First-principles data

formula; space group; functional; density [g/cm3]; energy of cohesion [eV atom⁻¹]
orthorhombic HgCdTe2; #55; r2SCAN+rVV10; 6.98; 2.09
tetragonal Sr2InTaO6; #87; DFT-PBE; 6.82; 5.90